Task: estimate the r²SCAN result for Sc3Al2N5 (space group C2/m).
Answer: mean electron mass 0.36 m_e

Q: What does PBEsol give for Al2InGa3As4N2 (space group Cm)?
A: The mean electron mass is 0.07 m_e.